Computed values

Q: What does r2SCAN+rVV10 give for NaAuThTe3 (Cmcm)?
A: The Th quadrupolar coupling constant CQ (absolute value) is 667 MHz and the maximum thorium nuclear quadrupole resonance (NQR) frequency is 197 MHz.

Q: What does HSE06 give for CsHgF6 (C2/m)?
A: The largest unsigned sphere-projected magnetic moment among mercury sites is 0.23 μB and the largest unsigned sphere-projected magnetic moment among fluorine sites is 0.20 μB.